DFT results

Mn6Co4Al5 (I4/mmm) by DFT-r2SCAN => density 6.23 g/cm³, cohesive energy 4.06 eV/atom, states at Fermi level 0.332 per eV per atom
CoMnSe2 (I-42d) by DFT-r2SCAN => density 4.92 g/cm³, energy above competing phases 5 meV/atom, cohesive energy 3.87 eV/atom
Mn4AsCl5 (I41/amd) by r2SCAN+U => density 3.53 g/cm³, energy above competing phases -9 meV/atom
cubic KMnCl3 by r2SCAN+U => density 2.62 g/cm³, energy above competing phases 22 meV/atom; vs experiment: KMnCl3 (tetragonal perovskite): density = 2.67 g/cm³ (flotation in toluene)
MnCo4Be (P4/nmm) by DFT-r2SCAN => density 7.85 g/cm³, cohesive energy 4.39 eV/atom, states at Fermi level 0.42 per eV per atom
CsMnCl3 (R-3m) by r2SCAN+U => density 3.43 g/cm³, energy above competing phases -23 meV/atom; vs experiment: density = 3.49 g/cm³ (CsMnCl3 I (rhombohedral, 9-layer), X-ray density)
Ba2CuTeO6 (I4/mmm) by DFT-r2SCAN => density 6.85 g/cm³, energy above competing phases 7 meV/atom, cohesive energy 4.73 eV/atom
BaAl2O4 (I-4) by DFT-r2SCAN => density 3.80 g/cm³, energy above competing phases 55 meV/atom, cohesive energy 6.21 eV/atom; vs experiment: BaAl2O4 (P63): density = 3.99 g/cm³